Simulation summary

amorphous In-Ga-Zn oxide (In:Ga:Zn = 3:1:1), Zn atom (neighbours O at 1.89, 1.94, 1.96 and 2.06 Å; nearest metal In at 2.97 Å; 2.29 Å from the defect) at interstitial H (charge +1; as a hydroxyl; nearest metals Zn at 2.3 Å, Zn at 2.5 Å, In at 2.6 Å, In at 2.8 Å and In at 2.8 Å) by DFT-r2SCAN (remark: not checked against measurements; a learned potential made the glass; includes a lasting rearrangement of the glass; without the cell's charged background, about 0.2 eV higher per unit of positive charge; with the core hole its sign may differ) → Zn 1s XPS binding energy shift (initial-state approximation) referenced to the mean of all Zn sites in the defect-free film 0.24 eV, initial-state contribution to the Zn 1s binding energy shift, referenced to the same atom with no defect present -0.58 eV